[ωB97M-V//ωB97X-D3(BJ)] the gas-phase protolysis Ni(CH2CHCH2)Cp + CH3SH → Ni(CH2CHCH2)(CH3S) + CpH (remark: this method missed its lab check on transition metals' reaction enthalpies): Δ_rH(298 K) = 80.2 kJ mol⁻¹, free enthalpy of reaction Δ_rG at 100 °C and 1 bar = 78.1 kJ mol⁻¹, free enthalpy of reaction Δ_rG at 200 °C and 1 bar = 77.4 kJ mol⁻¹, free enthalpy of reaction Δ_rG at 300 °C and 1 bar = 76.7 kJ mol⁻¹, free enthalpy of reaction Δ_rG at 400 °C and 1 bar = 76.0 kJ mol⁻¹
[rev-vdW-DF2] supported Nb_4 cluster on bare MgO(100), lowest form found, unreacted with the surface (remark: the same calculation in r2SCAN+rVV10 missed its lab check): energy gain per atom on clustering of isolated adatoms (positive if clustering is favorable) = 3.05 eV, binding energy of one atom to the rest of the adsorbed cluster, relative to an isolated adatom (positive if bound) = 4.87 eV, energy per atom relative to the bulk metal = 2.64 eV, E_2 + E_2 − E_N (adsorbed clusters, N the total number of atoms) = 3.51 eV
[optB88-vdW//rev-vdW-DF2] the reaction Ru(dmpd)2* → Ru(CH3C(CH2)CHC(CH2)CH2)(dmpd)* + H* on Ru(10-15) precovered with 5.9 CO per nm², 1.69 nm² cell, dmpd: 2,4-dimethylpentadienyl (remark: the same calculation in rev-vdW-DF2 missed its lab check on clean surfaces' barriers; it binds differently on the clean surface): ΔE_TS relative to the clean surface (gas-phase reference for both) = 0.79 eV
[r2SCAN on HSE06 geometries] monoclinic HfO2, vacancy–S complex (V_O–S_O), charge -1, spin 1/2, on the O site with 3 Hf at a mean 2.08 Å and the O site with 3 Hf at a mean 2.08 Å, about C1 symmetry, nucleus: O with 4 Hf at 2.14 to 2.26 Å, 2.14 Å from the atom with the most spin (remark: this charge is never the stable one; the sign means little, as η is near 1): nuclear quadrupole coupling constant of ¹⁷O = 0.23 MHz
[PBEsol ΔSCF on r2SCAN+rVV10 geometries] clean (111) surface of platinum, surface Pt atom (bonded to H and 9 Pt, and to Si of the adsorbate; 0.1 Å above the adsorbate-free surface's top heavy atom) beside reacted SiH3(NiPr2) (split into C6H14NSi (on Pt) and 3 × H (on Pt)), coverage 0.94 per nm² (remark: its lab check passed, but had no case like this; other products may be lower): Pt 4f7/2 binding energy (referenced to the Fermi level, calibrated to one measured line) = 71.37 eV, Pt 4f7/2 CLS relative to the substrate component = 0.30 eV
[r2SCAN with half a core hole] In-Ga-Zn oxide (amorphous, 1:4:1 metal atomic ratio), O atom (neighbours Ga at 1.87 Å (which has 4 O), Ga at 1.91 Å (6 O), In at 2.02 Å (4 O)), defect-free, quenched sample 6, 1 eV broadening, energy scale calibrated to ZnO's measured peak (remark: not checked against measurements; a learned potential made the glass): O K-edge XAS peak cross-section (1st of 4 peaks) = 0.86 Mb, absolute height of the 2nd of 4 peaks in the oxygen K-edge absorption spectrum = 0.94 Mb, O K-edge NEXAFS cross section at the 3rd of 4 maxima = 0.80 Mb, O K-edge absorption cross section at the 4th of 4 peaks = 0.73 Mb
[r2SCAN with HSE06 band edges] ordered Mg0.25Zn0.75Se [P-43m, no. 215], Ir incorporated on the Mg sublattice, an ordered alloy: lower limit of the stable charge states = -1 e
[DFT-r2SCAN] NbB2 [P6/mmm], Cl trapped at a vacancy of B, Cl next to 1 B (remark: the real crystal is probably full of vacancies, unlike this ideal one): net Bader charge of chlorine = -1.01 e, Bader atomic volume of chlorine = 13.6 Å³
[HSE06 on r2SCAN geometries] GaN [P63mc, no. 186], yttrium on the gallium sublattice at a threading edge dislocation with b = 1/3⟨11-20⟩, Burgers vector 1/3⟨11-20⟩, line along [0001], glide plane (1-100), core structure: 8 ring, one defect per 10.4 Å of line (remark: the same calculation in r2SCAN missed its lab check in Si; the clean core has a lower form, which was corrected for; the core shifts or is rebuilt, so it depends on the defects' spacing): segregation energy to the dislocation for charge state 0, sign chosen so that positive means attraction = 3.05 eV
[RPBE//r2SCAN+rVV10] α-cristobalite SiO2(101) surface with 4.9 single silanols/nm², etch step (*O)2SiCl2 + Cl2(g) → (*O)SiCl3 + *OCl (Cl2 breaking the Si-O back bond; once the site has reacted with 1 HCl), 1.63 nm² cell (remark: not checked against measurements): adsorption energy of the pre-reaction complex (negative if exothermic) = 0.11 eV, energy of reaction (infinitely separated reactants to product) = 1.77 eV
[r2SCAN+rVV10] a free-standing (100) film of 7 cation layers cut from rock salt (Fm-3m) MgO, 3×3 cell, bare, doped with 1 Sr for Mg per 79 Å² cell, dopants in the middle layers (remark: not checked against measurements): solution energy (taking up rock-salt SrO and giving off rock-salt MgO) = 2.923 eV per Sr, absolute value of the change in the vacuum potential jump on dopant incorporation = 0.00 eV
[r2SCAN on rescaled PBEsol geometries] Ni [Fm-3m], free-standing 0.49 nm thick (110) film, 4 atomic layers, 300 K, current along [1-10] (remark: not checked against measurements): ballistic conductance normalised to width = 9.85 G₀/nm, ballistic conductance per unit area = 1.55 ×10¹⁵ S/m², ballistic conductance per area normalized to the bulk value = 0.915, bulk-normalized conductivity (CRTA, same τ as bulk) = 0.992, relative contribution of the majority spin channel to the total ballistic conductance = 41 %
[harmonic transition-state theory on r2SCAN+rVV10//rev-vdW-DF2] the reaction SiI3CH3* → CH3* + SiI3* on Mo/Si-terminated tetragonal MoSi2(110) (remark: the same calculation in rev-vdW-DF2 missed its lab check on barriers; a much lower path may exist): log10(k_f/s⁻¹) at 200 °C = -7.0, log10(k_f/s⁻¹) at 300 °C = -3.4, log10(k_f/s⁻¹) at 400 °C = -0.9, log10 of the reverse reaction rate per site in s⁻¹ at unit coverages and 300 °C = -0.5, log10 of the reactive sticking probability at 300 °C = 0.0
[HSE06 on r2SCAN geometries] amorphous InZnO_x (In/Zn = 5/1), O atom (bonded to 3 In; to 4 In without the defect; 3.72 Å from the defect) at interstitial H (charge -1; as H on metal; nearest metals In at 1.8 Å, In at 2.3 Å, In at 2.4 Å, In at 3.6 Å and In at 3.7 Å) (remark: such values missed their lab check; a learned potential made the glass; usually not the lowest form at this charge; includes a lasting rearrangement of the glass): C_Q (e²qQ/h) of ¹⁷O = 3.99 MHz
[r2SCAN+rVV10] one Ne atom on free-standing monolayer 1H-WS2 with a vacancy of one W and three of its S neighbours (cut from the upper face), in its physisorption well on the upper side (remark: the defect has reconstructed, with an atom moved to another site): elevation above the sheet's mid-plane = 3.25 Å, distance to the defect center projected onto the sheet plane = 1.15 Å, Bader charge q on the Ne atom = -0.01 e, nearest-neighbor distance from guest Ne to sheet S = 3.38 Å, nearest-neighbor distance from guest Ne to sheet W = 4.11 Å, greatest distance by which a membrane atom is displaced = 0.01 Å
[RPBE on rescaled r2SCAN geometries] Cu3Au [Pm-3m, no. 221], brittle cleavage parallel to the (111) crystallographic plane, L12 structure, cut between atomic planes 2.16 Å apart, with Cu and Au outermost on both sides (remark: not checked against measurements): Griffith work of fracture after relaxation in a 1×1 in-plane cell (both fracture surfaces together) = 1.814 J/m^2, unrelaxed work of separation (both surfaces combined) = 1.849 J/m^2, peak cohesive stress in unrelaxed cleavage, approximated by the stress at r2SCAN's peak-stress opening = 15.0 GPa
[RPBE//rev-vdW-DF2] SiH3SiH2* on Cl-precovered Ni-terminated δ-Ni2Si(100) (cell axes ordered b < a < c, 5.7 Cl per nm²), 1.05 nm² cell (remark: the same calculation in rev-vdW-DF2 missed its lab check on clean surfaces; the layer rearranges into a higher form than its reference, and a lower one may exist; an adsorbate has partly split): formation energy ΔE_f with respect to gaseous SiH4 and H2 = -0.17 eV
[DFT-PBEsol] a single Rh adatom on Hf(0001): nearest-neighbor Hf distance at the lowest-energy site = 2.51 Å, adatom z coordinate at its ground-state site, with the clean surface's topmost atom at z = 0 = 1.75 Å, adatom spin moment magnitude (Hirshfeld) at the preferred adsorption site = 0.00 μ_B, E(hcp) − E(fcc) = 0.367 eV
[HISS] m-ZrO2, C incorporated on the O sublattice, on the O site with 3 Zr neighbours at a mean 2.09 Å, net spin 2 μB at charge +2 and 1 μB at charge +1, in a metastable form at charge +1 (remark: one charge is never the lowest (negative U); the spin is unsure; from an extrapolated curve; such barriers missed their lab check, and real ones can be far lower): classical e⁻ capture barrier (CCD curve crossing, q_initial = +2) = 0.49 eV
[optB88-vdW on rev-vdW-DF2 geometries] clean NiAl(110) surface, ordered monolayer of the thiol C2H6S (R-SH → RS* + ½ H2, R = ethyl), 4.33 molecules per nm², 1 per cell (remark: not checked against measurements): ΔE_rxn per molecule (vs uncoated surface + gas, negative if favourable) = -1.26 eV
[binary-encounter-Bethe (BEB) theory on G0W0 levels//ωB97X-D3(BJ)] gaseous Rh(C5Me5)(CO), name: carbonyl(pentamethylcyclopentadienyl)rhodium (remark: not checked against measurements; a ground state's spin is unsure): total cross section for ionization by electron impact at 50 eV = 36.0 Å², total cross section for ionization by electron impact at 70 eV = 37.9 Å², total cross section for ionization by electron impact at 100 eV = 36.8 Å², total cross section for ionization by electron impact at 200 eV = 29.3 Å², total cross section for ionization by electron impact at 500 eV = 17.3 Å², total cross section for ionization by electron impact at 1000 eV = 10.5 Å²
[PBEsol on r2SCAN geometries] Pd2Si [P-62m], Co on Pd's site, the lowest of the inequivalent sites (remark: not checked against measurements): solution energy of Co relative to bulk Co and bulk Pd = 0.73 eV
[ωB97M-V/C-PCM//B3LYP-D4] Si–Ge bond cleavage in Si(GeH3)(OH)2-GeH3 (a cluster model of SiGe) by F⁻ in aqueous solution, 6 further explicit waters, etchant at 1 mol/L, associative path (remark: this method missed its lab check): ΔG_RC relative to isolated reactants (T = 25 °C) = 2.1 kJ mol⁻¹, ΔG‡(TS1) vs. separated reactants (Si–F formation, 25 °C) = 24.5 kJ mol⁻¹, G(first intermediate, adduct) − G(separated reactants) at 25 °C = 3.6 kJ mol⁻¹, Gibbs energy at 25 °C of the second transition state, where the silicon–germanium bond breaks, referenced to infinitely separated reactants = 15.0 kJ mol⁻¹, Gibbs free energy of the second intermediate (bond cleaved, new group on the central atom) relative to the separated reactants at 25 °C = -7.1 kJ mol⁻¹, Gibbs free energy change at 25 °C from the isolated reactants to the third transition state (transfer of hydrogen) = -2.6 kJ mol⁻¹
[PBEsol + non-self-consistent spin-orbit coupling on rescaled r2SCAN geometries] NbAs [I41md, no. 109], unsupported (001) film with a thickness of 2.95 nm, made, 20 atomic layers, unlike faces with the top one Nb-terminated, with 8.3 O atoms/nm² adsorbed in an ordered layer on the top face, 300 K, current along the less conductive in-plane <100> axis (remark: not checked against measurements): width-normalized ballistic conductance at ΔE_F = -0.2 eV = 10.3 G₀/nm, width-normalized ballistic conductance at ΔE_F = -0.1 eV = 8.03 G₀/nm, width-normalized ballistic conductance at ΔE_F = +0.1 eV = 6.55 G₀/nm, width-normalized ballistic conductance at ΔE_F = +0.2 eV = 9.25 G₀/nm